| compound | symmetry | case | method | remark | formation enthalpy [eV] |
|---|---|---|---|---|---|
| cubic Ca₆IrPdSr₂ | Fm-3m | neutral Sr_Ca defect, 40-atom cell, from the pure elements | r2SCAN | - | 0.17 |
| monoclinic Ca₅In₂ | C2/c | neutral Inᵢ defect, 28-atom cell, In-rich | HSE06 | doubtful: it includes the strain energy of another functional's geometry | -0.33 |
| trigonal Co₂CuNi | P3m1 | neutral Ni_Cu defect, 36-atom cell, from the pure elements | MACE-MPA-0 (machine-learned potential) | - | -0.05 |
| rhombohedral AuMgY₄Zn₂ | R-3m | neutral Y_Mg defect, 32-atom cell, from the pure elements | WC | doubtful: it includes the strain energy of another functional's geometry | 0.90 |
| HfMn8Al3 | P3m1 | neutral Al vacancy (next to 4 Al and 12 Mn), 36-atom cell, from the pure elements | r2SCAN | doubtful | 2.38 |
| triclinic Ag₄Au₅Zn₄ | P-1 | neutral V_Zn defect, 26-atom cell, from the pure elements | MACE-MPA-0 (machine-learned potential) | - | 0.78 |
| SnHf2MoS8 | C2/m | neutral S vacancy (next to 2 Hf and 1 Mo), 24-atom cell, from the pure elements | r2SCAN | - | 1.87 |
| tetragonal Al₆As₅P | P-4m2 | neutral V_Al defect (site 3 of 3), 48-atom cell, from the pure elements | revTPSS | doubtful: it includes the strain energy of another functional's geometry | 3.38 |
| orthorhombic AsCaPSrZn | Cmc2₁ | neutral Zn_P defect, 30-atom cell, from the pure elements | PBEsol | - | 3.33 |
| monoclinic Ge₃Si₂Sn | P2₁ | neutral Sn_Ge defect (next to 1 Si and 3 Sn), 24-atom cell, from the pure elements | HSE06 | doubtful: it includes the strain energy of another functional's geometry | 0.60 |
| orthorhombic AlCrS₄Zn | Imma | neutral V_S defect (next to 1 Al, 2 Cr and 1 Zn), 28-atom cell, from the pure elements | HSE06 | doubtful: it includes the strain energy of another functional's geometry | 3.77 |
| trigonal Al₄Ga₄SSe₇ | P3m1 | neutral V_Ga defect (site 4 of 4), 48-atom cell, from the pure elements | rVV10 | - | 1.69 |
| tetragonal Au₁₂CrIn₃ | P4/mmm | neutral Oᵢ defect, 32-atom cell, from the pure elements | PBEsol | - | 0.39 |
| tetragonal Ga₄P₃Sb | I-42m | neutral Ga_P defect (site 2 of 2), 32-atom cell, from the pure elements | r2SCAN | doubtful | 2.00 |
| Sr2Pt3AuAs4 | P-4m2 | neutral Sr-on-Pt antisite (4-fold site), 40-atom cell, from the pure elements | OFR2 | doubtful: it includes the strain energy of another functional's geometry | -0.61 |
| YNiP | P63/mmc | neutral P-on-Ni antisite, 36-atom cell, from the pure elements | MACE-MPA-0 (machine-learned potential) | - | 0.97 |
| GaAlS3 | R32 | neutral Al vacancy, 70-atom cell, from the pure elements | HSE06 | doubtful: it includes the strain energy of another functional's geometry | 7.28 |
| monoclinic BCa₃Ir₂ | C2/c | neutral Ca_Ir defect, 24-atom cell, from the pure elements | r2SCAN+SOC | doubtful: it includes the strain energy of another functional's geometry | 2.97 |
| rhombohedral Ag₂SrZn | R3m | neutral Agᵢ defect, 32-atom cell, from the pure elements | HSE06 | doubtful: it includes the strain energy of another functional's geometry | 0.23 |
| Cd7ZnS5Se3 | P3m1 | neutral Cd interstitial, 48-atom cell, from the pure elements | r2SCAN | - | 2.14 |
| Cd4Hg2Se5Te | Cm | neutral Cd vacancy (site 4 of 4), 36-atom cell, from the pure elements | r2SCAN+SOC | doubtful: it includes the strain energy of another functional's geometry | 3.04 |
| MnRh2TeO8 | P2/m | neutral O vacancy (next to 2 Rh and 1 Te), 24-atom cell, from the pure elements | PBEsol | doubtful | 2.56 |
| monoclinic C₄MoWZr₂ | P2/m | neutral Zr_Mo defect, 32-atom cell, from the pure elements | PET-OMat-S (machine-learned potential) | - | -1.71 |
| tetragonal RuZr₅ | P4/mmm | neutral V_Zr defect (site 1 of 3), 24-atom cell, Zr-rich | PBEsol | - | 2.26 |
| orthorhombic B₂GaTa₅ | Fmmm | neutral Ga_Ta defect (3-fold site), 32-atom cell, from the pure elements | r2SCAN+D3(BJ) | - | 2.49 |
| orthorhombic O₈Si₃Ti | Pmmm | neutral V_Si defect (site 1 of 3), 36-atom cell, from the pure elements | PBEsol | - | 13.87 |
| hexagonal Hf₄InMgN₂ | P-6m2 | neutral V_N defect, 32-atom cell, from the pure elements | PBEsol | - | 4.43 |
| Sc3Ir2Zn | P4/mmm | neutral Ir-on-Zn antisite, 24-atom cell, from the pure elements | PET-MAD-S 1.6 (machine-learned potential) | - | -1.40 |
| Sr3BeN2O | P4/mmm | neutral Be vacancy, 28-atom cell, from the pure elements | PET-OMat-S (machine-learned potential) | - | 4.66 |
| trigonal Al₃As₃GaP | P3m1 | neutral V_As defect (next to 3 Al and 1 Ga), 32-atom cell, from the pure elements | PBEsol+D3 | doubtful: it includes the strain energy of another functional's geometry | 3.75 |
| Ni6AlTe2 | Cm | neutral Te vacancy (8-fold site), 36-atom cell, from the pure elements | GAM | doubtful: it includes the strain energy of another functional's geometry | 1.86 |
| orthorhombic GePtTe | Pca2₁ | neutral Pt_Ge defect, 24-atom cell, from the pure elements | rVV10 | doubtful: it includes the strain energy of another functional's geometry | 1.93 |